{"formula": "PtCrTaO6", "sg": "#102", "xc": "r²SCAN+U", "electric field gradient Vzz at Cr [×10²¹ V/m²]": -1.45, "η of the EFG at Cr": 0.88, "absolute value of the nuclear quadrupole coupling constant of chromium [MHz]": 5.27, "highest-frequency Cr NQR line [MHz]": 2.95, "electric field gradient Vzz at Ta [×10²¹ V/m²]": -13.7, "η of the EFG at Ta": 0.74}